DFT results

the reaction RhF6* → RhF5* + F* on Si-terminated MnP-type RhSi(011) (axes b < a < c); r2SCAN+rVV10//rev-vdW-DF2 (remark: the same calculation in rev-vdW-DF2 missed its lab check; it probably has a faster way to split); energy barrier for the surface reaction from the adsorbed initial state: 0.15 eV; apparent activation energy relative to the gas-phase reactant: -6.71 eV
TaO⁻ formation by electron attachment to gas-phase TaOI with loss of a neutral iodine atom; ωB97M-V//ωB97X-D3(BJ) (remark: not checked against measurements; a ground state's spin is unsure); reaction threshold energy from thermochemistry at 0 K: 1.95 eV
polar-oriented GaN with SiO2 overlayers, Ga atom (bonded to 4 N at 1.95 Å; 5.9 Å into the GaN from the interface at the Ga face (0001) of GaN) in a stack; HSE06 ΔSCF (remark: atoms' shifts narrowly missed their lab check; one small model of the interface); Ga 2p chemical shift from the average binding energy in the bulk-like region of the GaN: 0.00 eV
the reaction Si2H6* → 2 SiH3* on Si-terminated NiSi2(111) precovered with 3.3 acac per nm², 1.54 nm² cell, acac: acetylacetonate; RPBE//rev-vdW-DF2; energy barrier for the surface reaction from the adsorbed initial state: 2.48 eV; reverse activation energy relative to the separately adsorbed products: 2.23 eV; apparent activation energy relative to the gas-phase reactant: 2.44 eV
SiH4* → SiH3* + H* on acac-precovered Ru(0001) (1.9 acac/nm²), 1.59 nm² cell, acac: acetylacetonate; RPBE//rev-vdW-DF2; apparent activation energy relative to the gas-phase reactant: -1.52 eV
gas-phase dissociative ionization e⁻ + TaMe3 → TaMe2⁺ + CH3 + 2 e⁻; r2SCAN-D4//ωB97X-D3(BJ) (remark: not checked against measurements; a ground state's spin is unsure); reaction threshold energy from thermochemistry at 0 K: 9.49 eV
rutile TiO2 (P4_2/mnm), Ti vacancy (VTi), charge -3, spin 1/2, about C1 symmetry, nucleus: Ti with 6 O at 1.87 to 2.03 Å, 1.99 Å from the atom with the most spin; DFT-HSE06 (remark: this charge is never the stable one); A_iso(⁴⁷Ti): 3.72 MHz; ⁴⁷Ti anisotropic hyperfine coupling b (A∥ = a + 2b): -0.19 MHz; ⁴⁷Ti quadrupolar coupling constant: 19.2 MHz; η_Q: 0.25; integrated spin magnetization in the atom's Voronoi volume: -0.031 electrons; atomic s spin population ρ_s (PAW sphere): -0.002 electrons
amorphous phase of Ta2O5, one Ar atom, min.-energy site, 1 cell, d(center–nearest atom) = 2.82 Å in pristine glass, min. contact d(Ar···O) = 2.92 Å; rev-vdW-DF2 on r2SCAN+rVV10 geometries (remark: not checked against measurements; a learned potential made the glass); insertion energy (from the gas phase, negative when bound): 0.12 eV
amorphous SiO2 with 4.1 OH per 100 Å² of surface, reaction O-H* + Mo(NtBu)2(NMe2)2 → O-Mo(NtBu)(NHtBu)(NMe2)2* (Mo(NtBu)2(NMe2)2 = bis(tert-butylimido)bis(dimethylamido)molybdenum), surface cell area 1.45 nm², p = 10 Pa; transition-state theory on optB88-vdW//r2SCAN+rVV10 (remark: r2SCAN+rVV10 missed its lab check on sticking probabilities; a lower path may exist; one patch of a glass that a learned potential made; the adsorbed and transition states count from slightly different forms of the surface; the product can fall back, so it assumes a further step that takes 1 s; the reference surface relaxed to a lower form; the slab has a lower form; with estimated vibrations); log₁₀ of the net reaction rate per surface site (s⁻¹) at 150 °C, side reactions ignored: 1.2; log₁₀ of the net reaction rate per surface site (s⁻¹) at 250 °C, side reactions ignored: -2.2; log₁₀ of the net reaction rate per surface site (s⁻¹) at 350 °C, side reactions ignored: -5.2; log₁₀ of the net reaction rate per surface site (s⁻¹) at 450 °C, side reactions ignored: -7.4
polar orthorhombic (Pca21) HfO2 with Ba on 3.12% of the cation sites and compensating vacancies on 1.56% of the O sites, Hf31BaO63 SQS supercell, one configuration, matched to the polar phase's (001) plane at +1% biaxial strain, own lowest-energy orientation; DFT-r2SCAN (remark: not checked against measurements); energy relative to the polar orthorhombic Pca2_1 film: -5.6 meV per formula unit
[B(OH)2F-OSiH3]⁻ + OH⁻ reaction (B–O bond cleavage, aqueous, cluster model of borosilicate glass), explicit solvation by 3 extra waters, 1 molar etchant, dissociative channel; DLPNO-CCSD(T)/CBS//B3LYP-D4 plus ωB97M-V/SMD solvation (remark: this method missed its lab check; continuum solvation is poor at so high a charge); free energy of activation ΔG_act (25 °C, max. rise from reactants or any prior minimum): 83.4 kJ/mol; log10 of the per-bond transition state theory rate in s⁻¹ at 25 °C in 1 M etchant: -1.8
H interstitial in amorphous In-Ga-Zn-O (In:Ga:Zn = 4:1:1); HISS (remark: a learned potential made the glass; not checked against measurements; in r2SCAN it would probably ionise first at some sites); standard deviation over sites of the lowest single-hop migration barrier for H moving between metal atoms, charge state -1: 0.41 eV
amorphous Al2O3 with 7.2 OH per 100 Å² of surface, tricarbonyl(trimethylenemethane)ruthenium adsorbed on a full inhibitor layer of acetylacetone (enol) (bound by Hacac + OH* → C5H7O2* + H2O; 3.6 per nm²), surface cell area 1.11 nm², p = 10 Pa; transition-state theory on rev-vdW-DF2//r2SCAN+rVV10 (remark: not checked against measurements; one patch of a glass that a learned potential made; the slab has a lower form; with estimated vibrations); log10 θ_eq of the intact molecule at 250 °C, neglecting reactions: -9.7
bare Cu(111) surface, reaction SiH3(NiPr2) → SiH2(NiPr2)* + H* (SiH3(NiPr2) = (diisopropylamino)silane) at a full inhibitor layer of butanethiol (bound by BuSH → C4H9S* + ½ H2; 6.1 per nm²), less one molecule per cell,, surface cell area 1.48 nm², p = 10 Pa; transition-state theory on r2SCAN+rVV10 (remark: not checked against measurements; with estimated vibrations); Arrhenius activation energy at 250 °C, relative to the adsorbed state: 1.64 eV; log10 of the prefactor of the reaction from the adsorbed state in s⁻¹ at 250 °C: 12.4; log10 of the first-order rate constant for reaction of the adsorbed species, in s⁻¹, at 250 °C: -3.4; decadic logarithm of the reverse reaction rate constant, k in s⁻¹, at 250 °C: 8.4; log10 of the reactive sticking coefficient at 250 °C: -17.0
isolated system of one neutral fluorine atom and one neutral magnesium atom, lowest electronic state found, unrestricted calculation; scalar-relativistic ωB97M-V (remark: unlike r2SCAN's); net number of unpaired spins at a separation of 0.1 Å: 1; net number of unpaired spins at a separation of 0.3 Å: 1; net number of unpaired spins at a separation of 0.35 Å: 1; net number of unpaired spins at a separation of 0.4 Å: 1
the gas-phase oxidative addition CuCl + CH3CH2I → Cu(C2H5)ClI; ωB97M-V//ωB97X-D3(BJ); tunneling factor κ from the Eckart model at 100 °C for the triplet pathway's highest transition state: 1.1; tunneling factor κ from the Eckart model at 200 °C for the triplet pathway's highest transition state: 1; tunneling factor κ from the Eckart model at 300 °C for the triplet pathway's highest transition state: 1; tunneling factor κ from the Eckart model at 400 °C for the triplet pathway's highest transition state: 1
formation of [Co(C3H2O4)(H2O)4]⁺ from [Co(H2O)6]³⁺ and C3H2O4²⁻ in aqueous solution with release of 2 H2O, ligand, in any protonation state: malonate; r2SCAN-D4/SMD//B3LYP-D4 with no outer waters (remark: the same calculation in ωB97M-V/SMD missed its lab check; the method's mean absolute error on like measurements is 8.8 log units); log10 of the stability constant at 25 °C: 33.2
InGaZnO4 (amorphous), Ga atom (bonded to 5 O at 1.91 to 2.01 Å), undefected host, quenched structure no. 6; DFT-r2SCAN (remark: such values missed their lab check; a learned potential made the glass); gallium-71 quadrupolar coupling C_Q: 22.2 MHz; asymmetry parameter η of the electric field gradient tensor: 0.41
zinc-blende CdS (F-43m), interstitial Ru; r2SCAN with HSE06 band edges (remark: a lower state may be missing; such peaks were too low in GaN); emission peak energy for radiative electron capture in charge state +2: 0.75 eV
otherwise H-covered (11-20) surface of 4H-SiC, reaction BH2* → BH* + H* (decomposition of an adsorbed fragment; the group's H moves to a surface C atom that is bonded to its site) at two bonded surface atoms (Si-BH2 and bare C), slab model with a 1.07 nm² lateral cell; transition-state theory on RPBE//r2SCAN+rVV10 (remark: r2SCAN+rVV10 missed its lab check on barriers; other bonds change too; the surface rearranged as it relaxed); common logarithm of the rate constant in s⁻¹ for going from the path's initial state over the barrier at 1100 °C: 6.6; common logarithm of the rate constant in s⁻¹ for going from the path's initial state over the barrier at 1350 °C: 7.7; common logarithm of the rate constant in s⁻¹ for going from the path's initial state over the barrier at 1600 °C: 8.4
SiO2 on 4H-SiC(1-100), Si atom (bonded to 4 C at 1.84 to 1.91 Å; 1.8 Å from the defect's centre; 1.1 Å into the 4H-SiC from the interface) at a C dangling bond (backed by three Si) (charge 0; spin moment 1 μB; 1.4 Å into the 4H-SiC from the interface) in a stack; HSE06 ΔSCF (remark: atoms' shifts narrowly missed their lab check; one small model of the interface; the mean of any spin-split line; the frozen core made Si's shifts 12% too large in test molecules); Si 2p binding energy shift with respect to the average in the interior of defect-free 4H-SiC: 0.09 eV
CH3N(CH3)CH2C(CH3)O on (010)-oriented NiSi with a mixed Ni/Si terminating layer (crystal axes chosen so that b < a < c); r2SCAN+rVV10//rev-vdW-DF2 (remark: the same calculation in rev-vdW-DF2 missed its lab check on binding energies); harmonic Gibbs free energy of adsorption at 10 Pa and 200 °C: -1.72 eV; harmonic Gibbs free energy of adsorption at 10 Pa and 300 °C: -1.39 eV; harmonic Gibbs free energy of adsorption at 10 Pa and 400 °C: -1.05 eV
a-InGaZnO (In:Ga:Zn = 1:3:6), Zn atom (bonded to 4 O at 1.87 to 2.14 Å), undefected host, quenched structure no. 2; r2SCAN with semicore states (remark: such values missed their lab check; a learned potential made the glass); electric quadrupole interaction constant C_Q(⁶⁷Zn): -32.1 MHz
single Al atom on suspended single-layer 1T-TiS2 with one V_S in the top face; r2SCAN+rVV10 (remark: not checked against measurements); through-layer migration barrier for an atom landing on the upper face, relative to its landing site: 1.47 eV; permeation barrier through the sheet from the lower side, relative to the adsorption site where the atom lands: 1.72 eV